{"formula": "amorphous SiO₂ with 4.1 OH/nm²", "case": "reaction O-H* + WF6 → O-WF5* + HF at a full inhibitor layer of acetic acid (bound by AcOH + OH* → C2H3O2* + H2O; 3.4 per nm²), less one molecule per cell,, surface cell area 1.45 nm², p = 10 Pa", "xc": "transition-state theory on HSE06-D3(BJ)//r2SCAN+rVV10", "remark": "not checked against measurements; one patch of a glass that a learned potential made; the slab has a lower form; with estimated vibrations", "Arrhenius activation energy of the reaction from the adsorbed state (400 °C) [eV]": 0.87, "log10 of the rate constant of the reaction from the adsorbed state in s⁻¹ (400 °C)": 5.4, "log10 of the reverse rate constant in s⁻¹ (400 °C)": 5.1, "log10 of the reaction probability per collision (400 °C)": -8.0}